compound; space group; case; functional; remark; result
pristine (001) facet of m-HfO2; -; N atom (bonded to N and O) of intact adsorbed N2O, 0.95 nm⁻² coverage; r2SCAN on r2SCAN+rVV10 geometries; the surface is metastable, as it has a lower form; Bader atomic charge q(N) in the electronic ground state 0.23 e
α-cristobalite SiO2(101) with 4.9 single silanols per nm²; -; band of the umbrella of CH3 bonded to Si (3 modes per cell) at the reacting site before the step O-SiMe3* + GaMe3 → O-GaMe2* + SiMe4 (earlier: SiMe3(NMe2) binds at O-H and loses NMe2 as HNMe2), 1.6 nm² cell; r2SCAN+rVV10; such values missed their lab check in r2SCAN+rVV10; "harmonic freq. (intensity-weighted avg.) 1272 cm-1; harmonic frequency ω of the deuterated analog (D for H) 1013 cm-1"
H interstitial in an amorphous In-Sc mixed oxide (In:Sc = 5:1 by moles of metal); -; defect charge -1, H bridging two In at 1.88 and 2.03 Å, H to nearest O 2.65 Å; r²SCAN; "a learned potential made the glass; this method's wavenumbers just missed their lab check"; "maximum harmonic vibrational wavenumber of H 1478 cm-1; net charge on H by Bader partitioning -0.50 e"
Si (Fd-3m) with Cd on 1.56% of the Si sites (7.7×10²⁰ cm⁻³); -; periodic array of neutral dopants, at the undoped r2SCAN lattice, no spin-orbit coupling; HSE06 on r2SCAN geometries; "not checked against measurements; its carriers are neither clearly free nor bound; the valence band edge is ill-defined"; "calculated ⟨E⟩ − E_v of the minority-spin impurity band in the bandgap 0.57 eV; calculated bottom of the in-gap minority-spin impurity band, measured from the valence band maximum 0.35 eV; calculated top of the minority-spin in-gap impurity band relative to the VBM 0.74 eV; minority-spin in-gap impurity band filling 0.0 %; degree of localisation on Cd of the minority-spin impurity band in the gap 18 %; combined contribution of the sites adjacent to the Cd dopant to the spin-minority defect band in the gap 31 %"
elementary step Ru(acac)2(CO)2(ads) → Ru(CH3C(O)CHC(CH2)O)(acac)(CO)2(ads) + H(ads) on CO-precovered Ru(10-15) (5.9 CO/nm²); -; 1.69 nm² cell, acac: acetylacetonate; harmonic transition-state theory on r2SCAN+rVV10//rev-vdW-DF2; "the same calculation in rev-vdW-DF2 missed its lab check on clean surfaces' barriers; any barrier to entering the layer is left out; may be too fast, as any rise to the separated fragments isn't counted"; decadic logarithm of the reactive sticking coefficient at 300 °C in the absence of blocking by the layer 0.0
missing nitrogen atom with 2 added hydrogen atoms near the GaN(0001)/Al2SiO5 interface; -; in the GaN, 1.5 Å away from interface 1 with Al2SiO5, gallium face (0001); HSE06; "one site in one model; a metastable level; the defect moves or rebonds away from this site; includes a wider rearrangement of the stack; this method missed its lab check"; Fermi level position above the GaN VBM where the stable charge state changes between +3 and +2 2.57 eV
In dangling-bond defect (two In–P back bonds, one In–O) in the interfacial region of Al2O3 on In-terminated InP(001); -; 0.4 Å into the InP from interface 2, the lower cation-terminated (001) face of InP against Al2O3, total charge +1, reaction: In-H → bare In + H in a nearby bond; HSE06; "one path at one site in one model; the bonds that change differ from those named; not checked against measurements"; transition-state energy relative to the neutral passivated site and a hole at the valence-band top of InP 0.37 eV
amorphous Al2O3 on amorphous InGaZn4O7; -; "O atom (bonded to 3 Al at 1.78 to 1.85 Å; 5.7 Å from the defect's centre; 2.4 Å into the amorphous Al2O3 from the interface) at interstitial O (charge -2; 0.3 Å into the amorphous Al2O3 from the interface) in a stack"; PBEsol ΔSCF on HSE06 geometries; "atoms' shifts narrowly missed their lab check; one small model of the interface; includes a wider rearrangement of the stack; atoms move off their sites"; "ΔE_B(O 1s) relative to the same atom in the defect-free system -0.34 eV; initial-state component of the O 1s CLS vs. the same atom in the defect-free cell -0.43 eV; screening part of the defect-induced O 1s core-level shift (same atom, with vs. without the defect) 0.09 eV"
non-crystalline In–Ga–Zn oxide with [In]:[Ga]:[Zn] = 3:1:1; -; "O atom (bonded to 2 In, 1 Ga and 1 Zn; 3.30 Å from the defect) at interstitial H (charge -1; as H on metal; nearest metals In at 1.8 Å, In at 2.2 Å, In at 2.8 Å, Ga at 3.6 Å and In at 3.6 Å)"; r²SCAN; "such values missed their lab check; a learned potential made the glass; the structure isn't a minimum in HSE06; usually not the lowest form at this charge; includes a lasting rearrangement of the glass"; "¹⁷O quadrupolar coupling constant C_Q 2.09 MHz; EFG tensor asymmetry 0.50"
zinc-blende Si0.5Ge0.5; F-43m; Hg replacing Si (Hg_Si), an ordered alloy, charge 0, spin 1, about C3v symmetry, nucleus: Si with 4 Ge at 2.39 to 2.41 Å, 2.39 Å from the atom with the most spin, mean of 6 alike; PBEsol on HSE06 geometries; the ground state is unsure; net unpaired spin inside the atomic Voronoi polyhedron 0.034 electrons
Au(100) slab, initially bare, with S surface coverage of 0.7 atoms per square nanometre; -; removal of one surface atom as Au(g), 1.34 nm² slab cell; RPBE//r2SCAN+rVV10; "not checked against measurements; an upper bound"; ΔE_rem (minimum over sites found, any ligands supplied by the surface) 2.52 eV
Ge(100)-(2×1), with one SH and one H on each dimer, and every SH on the same side of the row; -; recoil ejection of H from the surface, kick along the outward normal to the H atom, which has 1 H-Ge bond to the surface and lies 0.89 Å below the highest atom, 1.28 nm² cell at 0 K, one trajectory after a recoil of 3.314 eV; r2SCAN molecular dynamics; -; "peak restoring force on H 2.69 eV/Å; vertical rise Δz of H at maximum force 0.53 Å; trajectory angle to the surface normal upon detachment of the hydrogen 28 degrees; kinetic energy of H parallel to the surface at the moment of escape 0.05 eV; slab kinetic energy at the moment of H escape 0.03 eV; maximum substrate atom displacement at the moment of H escape 0.04 Å"
amorphous Ga-Zn-O with Ga:Zn = 5:1; -; "O atom (of a hydroxyl; neighbours Ga at 1.96 Å (which has 5 O), Ga at 1.97 Å (5 O); H at 0.974 Å; 0.97 Å from the defect) at interstitial H (charge -1; as a hydroxyl; nearest metals Ga at 2.4 Å, Ga at 2.5 Å, Ga at 2.5 Å, Ga at 2.7 Å and Ga at 2.9 Å)"; r²SCAN; "such values missed their lab check; a learned potential made the glass; metals trap two of the electrons; includes a lasting rearrangement of the glass"; "¹⁷O quadrupolar coupling constant C_Q -6.42 MHz; EFG tensor asymmetry 0.82"
cubic AuAl2 (gold dialuminide); Fm-3m; Sb replacing Au (Sb_Au), chemical-potential range limited by precipitation of the pure elements or by vacancies forming spontaneously, without other compounds as competing phases; r²SCAN; not checked against measurements; "defect formation energy of dissolved Sb, Au-rich chemical potentials, bulk Sb reference 1.87 eV; defect formation energy of dissolved Sb, Al-rich chemical potentials, bulk Sb reference 0.42 eV"
3C-carborundum; -; Al–C defect pair (Al_Si–C_Si), lowest-energy structure taken separately for each charge; HSE06; not checked against measurements; "V_rel (q = 0) -6.2 Å^3; min. slope of formation energy vs. (001) biaxial tensile strain across orientational variants of the defect, charge 0 81 meV/%; maximum dE_f/dε over defect orientations for biaxial tensile strain in the (001) plane, charge state 0 139 meV/%; strain sensitivity of the defect formation energy under [110] uniaxial tensile stress, signed minimum over orientations (q = 0) 38 meV/%; strain sensitivity of the defect formation energy under [110] uniaxial tensile stress, signed maximum over orientations (q = 0) 90 meV/%"
wurtzite ZnO; P63mc; S migration by the interstitial mechanism, path: the lowest for long-range travel within one plane, charge +2; HSE06; "a rival form or path lies close; not checked against measurements"; "lowest principal component of the activation elastic dipole tensor, transition state minus the orientation average of the ground state (positive if the crystal expands) -8.2 eV; middle eigenvalue of ΔP = P_saddle − ⟨P_ground state⟩, with ⟨ ⟩ the average over orientations (positive for lattice expansion) -5.7 eV; maximum eigenvalue of the elastic dipole difference P_saddle − ⟨P_gs⟩, with ⟨ ⟩ the average over orientations (positive = expansive) -3.3 eV"